First-principles data

## Be4Si3CN8 (C2)
B3LYP results
theoretical smallest valence-to-conduction band gap at the same k-point: 5.490 eV

## Sr6Se3TeS2 (C2/m), on the lattice of Ba6Se3TeS2
HSE06 results
theoretical smallest valence-to-conduction band gap at the same k-point: 3.121 eV

## ordered In₀.₂₅Al₀.₇₅P₀.₇₅Sb₀.₂₅ (P3m1)
GW (G0W0@r2SCAN) results
theoretical smallest valence-to-conduction band gap at the same k-point: 1.328 eV

## NaO₂Cl (C2/c), under uniaxial strain of +1% in the [001] direction, other dimensions fixed
DD-RSH-CAM results
theoretical smallest valence-to-conduction band gap at the same k-point: 7.319 eV

## CaPb₂MoO₆ (C2/m)
HSE06 results
theoretical smallest valence-to-conduction band gap at the same k-point: 2.854 eV

## ScTaO₄ (I4₁md)
r2SCAN+D3(BJ) results
theoretical smallest valence-to-conduction band gap at the same k-point: 4.042 eV

## HgPb₃Se₃Te (R3m), pressurized to 8 GPa
r²SCAN results
remark: doubtful: the gap is so narrow that the bands may be crossed or inverted
theoretical smallest valence-to-conduction band gap at the same k-point: 0.240 eV

## Mg₃Cd₃Se₅Te (P3m1), under uniaxial strain of -2.4% in the [0001] direction, other dimensions fixed
optB88-vdW results
theoretical smallest valence-to-conduction band gap at the same k-point: 0.530 eV